Computed values

compound; symmetry; system; method; result
monoclinic O₆Si₂Zr; Cm; on the lattice of ZrTi2O6; HSE06 hybrid DFT; calculated lowest direct band-gap energy E_dir 4.816 eV
rhombohedral Ge₅Si₃Sn₂; R3m; +0.75% shear strain between [0001] and [1-100]; HSE06 hybrid DFT; "calculated lowest direct band-gap energy E_dir 0.380 eV; total energy per atom referenced to zero strain 0.195 meV atom⁻¹; shear stress 0.341 GPa"